Mg2Pt6B (space group Fm-3m), Cd substituting for Mg, 1 in 8
functional: optB86b-vdW
remark: doubtful: it includes the strain energy of another functional's geometry
substitution energy: 1.48 eV

AlB2-type titanium diboride (space group P6/mmm, no. 191), cadmium replacing titanium, 1 of 8 replaced
functional: MACE-MPA-0 (machine-learned potential)
substitution energy: 6.24 eV

wurtzite MgSe (space group P63mc), P substituting for Se, 1 in 24
functional: DFT-r2SCAN
substitution energy: 3.17 eV

Ru2Si (space group Pnma, no. 62), nickel replacing silicon, 1 of 8 replaced
functional: DFT-PBEsol
substitution energy: 2.18 eV

WSnS2Te2 (space group Cm), Sb substituting for Te (9-fold site), 1 in 12
functional: BEEF-vdW
remark: doubtful: it includes the strain energy of another functional's geometry
substitution energy: -0.11 eV

table salt (NaCl) (space group Immm, no. 71), sulfur replacing chlorine, (110)-oriented, in-plane biaxial strain of +0.75%, 1 of 16 sites doped
functional: PET-OMat-S (machine-learned potential)
substitution energy: 3.37 eV

TaIrCu4 (space group F-43m), Li substituting for Cu, 1 in 16
functional: DFT-PBEsol
substitution energy: -0.09 eV

Ba2GaIrN (space group P4/mmm, no. 123), cesium replacing barium, 1 of 12 replaced
functional: rMS-RPBEl
remark: doubtful: it includes the strain energy of another functional's geometry
substitution energy: 2.00 eV